formula, theory, remark, result
reaction RhCp(CO)2* → RhCp(CO)* + CO* on Rh(211), harmonic transition-state theory on r²SCAN+rVV10//rev-vdW-DF2, the same calculation in rev-vdW-DF2 missed its lab check on barriers; a bond is so stretched that an adsorbate may be little more than its pieces; the path may not begin at the reactant's pose; it probably has a faster way to split; the slab's lower magnetic state isn't used, log10(kf/s⁻¹) at 200 °C 11.1; log10(kf/s⁻¹) at 300 °C 11.4; log10(kf/s⁻¹) at 400 °C 11.7
transfer of CH3CH(CH2)CH3 from adsorbed Al(CH3CH(CH2)CH3)Cl to the Al-terminated NiAl(100) surface leaving adsorbed AlCl, harmonic transition-state theory on optB88-vdW//rev-vdW-DF2, "the same calculation in rev-vdW-DF2 missed its lab check on barriers; the saddle has no imaginary mode on a rigid slab; the barrier may be too low, as DFT didn't follow the whole path", "log10(kf/s⁻¹) at 200 °C 9.1; log10(kf/s⁻¹) at 300 °C 9.7; log10(kf/s⁻¹) at 400 °C 10.1; log₁₀(k_−1/s⁻¹), reverse step, per site with θ = 1 for each reacting adsorbate, T = 300 °C 4.7"